Simulation summary

Formula	Space group	Theory	Elastic constant C11 [GPa]	Elastic constant C12 [GPa]	Elastic constant C44 [GPa]
TiNiCuAl	F-43m	EAM (force field)	91.73	95.44	64.04